InGaPAs (P3m1, No. 156), Zn(Ga) center (next to 4 As), 1 in 9
functional: MACE-MPA-0 (machine-learned potential)
substitution energy: 0.3 eV

TaW2MoS8 (P-6m2, No. 187), N(S) center (site 4 of 4), 1 in 24
functional: PBE+D3(BJ)
substitution energy: 1.4 eV

Hf4Al3 (Cmmm, No. 65), Ga(Al) center, 1 in 12
functional: GGA-PBEsol
substitution energy: -0.3 eV

WMoSe4 (P-6m2, No. 187), Sb(W) center, under +2.4% of biaxial strain in the (0001) plane, 1 in 4
functional: PET-OMat-S (machine-learned potential)
remark: doubtful: it includes the strain energy of another functional's geometry
substitution energy: 4.3 eV

WP2 (C2/m), Se substituting for P (8-fold site), 1 in 24
functional: r²SCAN
substitution energy: 1.2 eV

MnAl12 (Im-3), Si substituting for Al, 1 in 24
functional: r²SCAN
substitution energy: 0.4 eV

GeSb2S2Te2 (R3m, No. 160), Pb(Sb) center (next to 3 S and 3 Te), 1 in 8
functional: PET-OMat-S (machine-learned potential)
remark: doubtful: it includes the strain energy of another functional's geometry
substitution energy: -0.7 eV

Co4NiSi10 (C2/m, No. 12), Ge(Si) center (site 4 of 5), 1 in 30
functional: PET-OMat-S (machine-learned potential)
substitution energy: 0.5 eV

silicon(IV) oxide (SiO2) (R32, No. 155), C(Si) center, 1 in 9
functional: PET-OMat-S (machine-learned potential)
substitution energy: 6.1 eV

InGa3Se3S (P3m1, No. 156), I(Se) center (site 1 of 3), 1 in 12
functional: PBE+D3
remark: doubtful: it includes the strain energy of another functional's geometry
substitution energy: 1.1 eV

CaMg3H8 (Immm, No. 71), Au(Mg) center (site 1 of 2), 1 in 6
functional: RPBE
substitution energy: 2.6 eV

Ge4Si (I-4m2, No. 119), P(Si) center, 1 in 6
functional: MACE-MPA-0 (machine-learned potential)
substitution energy: 0.0 eV

PbSnSe2 (R-3m), In substituting for Pb, 1 in 7
functional: GGA-PBE
remark: doubtful
substitution energy: 0.5 eV

GeBiSbTe4 (R3m, No. 160), Al(Ge) center, 1 in 4
functional: r²SCAN+rVV10
remark: doubtful: it includes the strain energy of another functional's geometry
substitution energy: -0.3 eV

Zn5S2Se2Te (Imm2, No. 44), Sb(Se) center (site 2 of 2), 1 in 6
functional: GGA-PBEsol
substitution energy: 2.6 eV

beryllium diiodide (BeI2) (C2/c, No. 15), Cu(Be) center, 1 in 10
functional: PBE+D3(BJ)
substitution energy: 1.8 eV

YPtSb (F-43m), Hf substituting for Y, 1 in 8
functional: GGA-PBE
substitution energy: 1.4 eV

LaPd2In (P63/mmc), Lu substituting for La, 1 in 8
functional: PET-OMat-S (machine-learned potential)
substitution energy: 0.1 eV

GaInAsSb (R3m), Se substituting for As, 1 in 7
functional: rev-vdW-DF2
remark: doubtful: it includes the strain energy of another functional's geometry
substitution energy: -0.2 eV

Si4CGe3 (Amm2, No. 38), S(C) center, 1 in 4
functional: optB88-vdW
remark: doubtful: it includes the strain energy of another functional's geometry
substitution energy: -2.8 eV

WMoSTe3 (P3m1, No. 156), Sc(Mo) center, 1 in 4
functional: MACE-MPA-0 (machine-learned potential)
remark: doubtful: it includes the strain energy of another functional's geometry
substitution energy: -0.6 eV

Ba3N (P63/mcm, No. 193), Y(Ba) center, 1 in 18
functional: AM05
remark: doubtful: it includes the strain energy of another functional's geometry
substitution energy: -0.3 eV

orthorhombic perovskite scandium orthoaluminate, Hf(Sc) center, 1 in 8
functional: PET-OMat-S (machine-learned potential)
substitution energy: 0.4 eV

MnZn2Te3 (Cm, No. 8), Cl(Te) center (next to 2 Mn and 2 Zn), 1 in 18
functional: GGA-PBE
substitution energy: 0.2 eV

NbMoCN (P63mc, No. 186), B(C) center, 1 in 8
functional: GGA-PBE
substitution energy: 0.5 eV

titanium monoarsenide (TiAs) (P63/mmc, No. 194), P(As) center (site 2 of 2), 1 in 16
functional: GGA-PBE
substitution energy: -0.3 eV

Ga3Al2As4Sb (Cm, No. 8), P(As) center (site 2 of 4), 1 in 12
functional: PET-OMAD-S+D3(BJ) (machine-learned potential)
substitution energy: -0.2 eV

Cd3S2Se (P-3m1, No. 164), As(S) center, 1 in 8
functional: GGA-PBEsol
substitution energy: 1.8 eV

Ga4TeSe3 (P3m1, No. 156), P(Se) center (site 2 of 3), 1 in 12
functional: MACE-MPA-0+D3(BJ) (machine-learned potential)
substitution energy: 1.1 eV

SrAl4 (I4/mmm, No. 139), Ba(Sr) center, 1 in 5
functional: GGA-PBE
remark: doubtful: it includes the strain energy of another functional's geometry
substitution energy: -0.1 eV

BaMg2P2 (P-3m1, No. 164), Ag(Mg) center, 1 in 12
functional: DFT-LDA
remark: doubtful: it includes the strain energy of another functional's geometry
substitution energy: 2.0 eV

Ag5In3 (P-3m1, No. 164), Pb(Ag) center (site 2 of 3), 1 in 20
functional: PET-OMat-S (machine-learned potential)
substitution energy: 0.1 eV